DFT results

According to r2SCAN meta-GGA, Sn substituting for Si in SrPt3Si2 (P6/mmm) (1 in 12) has a density of states within about 0.4 eV of the Fermi energy of 0.460 states/eV per atom.

At the DFT (PBEsol) level, La3Tl4Sn2 (C2/m, monoclinic) shows a formation energy of -0.52 eV per atom.